Computed values

When a single Hf adatom at a densely packed step edge of Al(100) is calculated with r2SCAN+rVV10 (remark: this method missed its lab check on metal adatoms; one such structure, met by chance), the adsorption energy from the free atom, once it has entered or rearranged the surface is -6.751 eV.